Calculated properties

r²SCAN with HSE06 band edges run on ZrSiO4 in I41/amd, Sc on Zr's site, in the growth that favours it most, with chemical potentials relative to the elements of -8.22 eV for Sc and -9.29 eV for Zr (remark: not checked against measurements) finished: formation energy at the VBM for charge state +1 = 2.13 eV, formation energy at the VBM for charge state -1 = 3.06 eV, defect formation energy E^f for a mid-gap Fermi level = -0.17 eV
HSE06 run on wurtzite AlN in P63mc, Mo on Al's site, with the pure elements as reservoirs (remark: a hybrid suits this metal reservoir poorly; not checked against measurements) finished: formation energy at the VBM for charge state -1 = 9.82 eV, formation energy at the VBM for charge state -2 = 14.88 eV
r²SCAN with HSE06 band edges run on m-zirconium oxide, Re_Zr defect, growth conditions chosen to minimise the dopant's formation energy, chemical potentials of 0 eV (Re) and -6.31 eV (Zr) referenced to the elements (remark: not checked against measurements) finished: formation energy at the VBM for charge state +3 = -5.14 eV, formation energy at the VBM for charge state +2 = -3.65 eV, formation energy at the VBM for charge state +1 = -1.64 eV, formation energy at the VBM for charge state 0 = 1.40 eV, formation energy at the VBM for charge state -1 = 5.89 eV, defect formation energy E^f for a mid-gap Fermi level = 0.96 eV
r²SCAN with HSE06 band edges run on yttrium aluminum garnet (Y3Al5O12), C_O defect, growth conditions chosen to minimise the dopant's formation energy, chemical potentials of 0 eV (C) and -5.36 eV (O) referenced to the elements (remark: not checked against measurements) finished: formation energy at the VBM for charge state +2 = -1.45 eV, formation energy at the VBM for charge state +1 = 1.21 eV, formation energy at the VBM for charge state -1 = 7.87 eV, formation energy at the VBM for charge state -2 = 12.91 eV
r²SCAN with HSE06 band edges run on cubic yttrium(III) oxide, Al_i defect, best-case growth conditions for incorporation, μ_Al = -0.19 eV with the elemental standard state as zero (remark: a lower state may be missing; an unsure finite-size correction; not checked against measurements) finished: formation energy at the VBM for charge state +3 = -8.92 eV, defect formation energy E^f for a mid-gap Fermi level = -0.44 eV
r²SCAN with HSE06 band edges run on germanium (Ge), Sb_Ge defect, growth conditions chosen to minimise the dopant's formation energy, chemical potentials of 0 eV (Sb) and 0 eV (Ge) referenced to the elements (remark: an unsure finite-size correction; not checked against measurements) finished: formation energy at the VBM for charge state +1 = 0.34 eV, formation energy at the VBM for charge state -1 = 2.53 eV, defect formation energy E^f for a mid-gap Fermi level = 0.71 eV
r²SCAN with HSE06 band edges run on beta-trisilicon tetranitride, Ce_Si defect, growth conditions chosen to minimise the dopant's formation energy, chemical potentials of -3.08 eV (Ce) and -1.6 eV (Si) referenced to the elements (remark: not converged with the cell's size; the defect may not keep this charge in a larger cell; not checked against measurements) finished: formation energy at the VBM for charge state -3 = 19.31 eV
r²SCAN with HSE06 band edges run on beta-carborundum, Pd_i defect, best-case growth conditions for incorporation, μ_Pd = -0.73 eV with the elemental standard state as zero (remark: a lower state may be missing; the defect may not keep this charge in a larger cell; an unsure finite-size correction; not checked against measurements) finished: formation energy at the VBM for charge state +3 = 7.55 eV